DFT results

compound & space group & case & functional & result & lab value \\
\hline
Ti4W3IrSi8 & Pm & +1% axial strain in the [010] direction & PBE & density of states within about 0.4 eV of the Fermi level 0.608 states/eV per atom & - \\
ScLuO3 & P3m1 & -2% uniaxial strain along [1-100] & PW91 & calculated smallest direct gap 3.991 eV & - \\
KH2PO3Se & Cm & - & SevenNet-l3i5+D3(BJ) (machine-learned potential) & lowest optical phonon at the zone centre (negative if imaginary) 77.31 cm⁻¹ & - \\
tau-AlMn & P4/mmm & - & PBE & density 5.147 g/cm³; mean distance to the nearest neighbour 2.615 Å; lattice constant a 2.748 Å; lattice constant c 3.499 Å; mean distance from the Al site to its 12 nearest neighbours 2.659 Å & a = 2.77, c = 3.54 Å (τ, tetragonally distorted CsCl type); AlMn (τ (L1_0), P4/mmm): density = 5.2 g/cm³ \\